La3RhAg2In3 (space group P31m), neutral In-on-Ag antisite, 27-atom cell, from the pure elements / r2SCAN+SOC (remark: doubtful: it includes the strain energy of another functional's geometry) / formation enthalpy: -0.53 eV
BaIr₂O₆ (space group P3̄1m, trigonal), Oᵢ× defect, vs. pure elements, 27 atoms/cell / PBEsol / formation enthalpy: 0.69 eV
V₃RuRh₄ (space group Amm2, orthorhombic), Vac_{V}× defect (site 1 of 3), vs. pure elements, 32 atoms/cell / r2SCAN (remark: doubtful: the cells may be in different spin or electronic states, so their differences needn't come from the stated change) / formation enthalpy: 2.31 eV
KBa₃Nb₄O₁₂ (space group P4/mmm, tetragonal), V_{Nb}× defect, vs. pure elements, 40 atoms/cell / r2SCAN (remark: doubtful) / formation enthalpy: 3.51 eV
Si₁₁C (space group P4̄m2, tetragonal), Cᵢ× defect, supercell size: 48 atoms, chemical potential limit: Si-rich / rev-vdW-DF2 (remark: doubtful: it includes the strain energy of another functional's geometry) / formation enthalpy: 1.70 eV
Na₂ScTlCl₆ (space group R3, rhombohedral), Clᵢ× defect, vs. pure elements, 40 atoms/cell / HSE06 (remark: doubtful: it includes the strain energy of another functional's geometry) / formation enthalpy: 0.90 eV
SrLaAgS₂Te (space group Cmcm, orthorhombic), Sᵢ× defect, vs. pure elements, 36 atoms/cell / r2SCAN+SOC (remark: doubtful: it includes the strain energy of another functional's geometry) / formation enthalpy: 0.35 eV
Sr₂MgS₃ (space group P3̄m1, trigonal), V_{Sr}× defect, vs. pure elements, 24 atoms/cell / r2SCAN+rVV10 / formation enthalpy: 7.94 eV
SrSnSeTe (space group Pmm2, orthorhombic), Sn_{Te}× defect, vs. pure elements, 32 atoms/cell / r2SCAN+rVV10 (remark: doubtful) / formation enthalpy: 2.83 eV
iron tetrachloride (FeCl₄) (space group Cmmm, orthorhombic), Feᵢ× defect, supercell size: 30 atoms, chemical potential limit: Cl-rich / r2SCAN (remark: doubtful: it includes the strain energy of another functional's geometry) / formation enthalpy: -1.56 eV
NbW₃S₅Se₃ (space group P3m1, trigonal), V_{W}× defect (site 3 of 3), vs. pure elements, 36 atoms/cell / rev-vdW-DF2 / formation enthalpy: 5.12 eV
In₂Al₃N₅ (space group C2, monoclinic), V_{N}× defect (next to 2 Al and 2 In), vs. pure elements, 30 atoms/cell / PET-OMAD-S (machine-learned potential) / formation enthalpy: 2.51 eV